Simulation summary

TiSi₂ [Fddd, orthorhombic], C54 phase with b < a < c, strained uniaxially along the (010) normal, no lateral cell relaxation
functional: r2SCAN
remark: past the first instability in r2SCAN
in-plane normal stress along [100] at maximum stress (tension positive): 1.04 GPa
in-plane normal stress component orthogonal to [100] at the stress maximum (positive if tensile): 9.92 GPa
shortest Ti–Si bond length at peak stress among bonds present in the unstrained crystal: 2.65 angstrom
d_max(Ti–Si) at peak stress over pairs that are neighbors at zero strain: 3.17 angstrom
shortest interatomic distance d(Si–Si) at the highest stress for pairs that were neighbours before straining: 2.66 angstrom
largest separation of initially neighboring silicon atoms at the highest stress reached: 3.15 angstrom

AlAs [F-43m], in biaxial tension in (111), equal strains in the plane, free along its normal
functional: r2SCAN
in-plane normal stress along [1-10] at maximum stress (tension positive): 14.6 GPa
in-plane normal stress component orthogonal to [1-10] at the stress maximum (positive if tensile): 14.6 GPa
shortest Al–As bond length at peak stress among bonds present in the unstrained crystal: 2.44 angstrom
d_max(Al–As) at peak stress over pairs that are neighbors at zero strain: 2.85 angstrom